Computed values

aqueous [VO(H2PO4)(H3PO4)(OH)(H2O)2]⁺ ion, octahedral, singlet, ligand bound by 2 phosphoryl O, protonated at phosphoryl O ×5; ligand, in any protonation state: phosphate
functional: B3LYP-D4/C-PCM with 12 explicit outer waters
average V–O(phosphoryl) bond length: 1.933 angstrom
mean distance from vanadium to its oxo oxygen atoms: 1.563 angstrom
mean V–OH bond distance: 1.758 angstrom
mean V–O(H2O) bond length: 2.285 angstrom
H-bond count with outer waters (solute as donor): 7
number of hydrogen bonds accepted from outer-sphere water molecules: 4